DFT results

Task: estimate the PBEsol result for TiAgCuGa (space group F-43m).
Answer: density of states within about 0.4 eV of the Fermi level 0.562 states/eV per atom

Task: estimate the HSE06 result for Pd12CuSn3 (space group P4/mmm).
Answer: density of states within about 0.4 eV of the Fermi level 0.466 states/eV per atom

Q: What does PBEsol give for the neutral nitrogen self-interstitial in VW3CN3 (space group P3m1) (periodic cell with 32 atoms)?
A: The density of states within about 0.4 eV of the Fermi level is 0.334 states/eV per atom.

Task: estimate the r²SCAN result for ScPd2Ag (space group P4/mmm).
Answer: density of states within about 0.4 eV of the Fermi level 0.476 states/eV per atom